| compound | symmetry | case | method | result |
|---|---|---|---|---|
| orthorhombic Ge₃Si₃C₂ | Pmm2 | - | r2SCAN | first-shell Si bond distance (max.) 2.318 Å |
| WSi3C4 | Amm2 | -1.5% biaxial strain in the (001) plane | r2SCAN | first-shell Si bond distance (max.) 1.955 Å; strain perpendicular to the (001) plane 1.305 % |
| orthorhombic Cu₂SiS₃ | Cmc2₁ | (001)-plane biaxial strain: -3% | HSE06 | first-shell Si bond distance (max.) 2.244 Å; strain perpendicular to the (001) plane 1.824 % |
| thortveitite-type lutetium disilicate | - | (100)-plane biaxial strain: +1.5% | r2SCAN | first-shell Si bond distance (max.) 1.640 Å; strain perpendicular to the (100) plane -1.240 % |
| sinoite (disilicon dinitride oxide) | - | (100)-plane biaxial strain: +0.8% | r2SCAN | first-shell Si bond distance (max.) 1.734 Å; strain perpendicular to the (100) plane -0.339 % |
| orthorhombic SiTe₂ (silicon ditelluride) | Ibam | (001)-plane biaxial strain: -0.75% | r²SCAN+D3(BJ) | first-shell Si bond distance (max.) 2.522 Å; strain perpendicular to the (001) plane 0.050 % |
| orthorhombic ZnNa₂SiS₂Se₂ | Fmm2 | (010)-plane biaxial strain: +1.2% | r2SCAN | first-shell Si bond distance (max.) 2.282 Å; strain perpendicular to the (010) plane -0.576 % |
| triclinic ZnMgSi₂Sb₃P | P1 | -1.6% [001] uniaxial strain | HSE06 | first-shell Si bond distance (max.) 2.597 Å; strain averaged over the two transverse directions 0.423 % |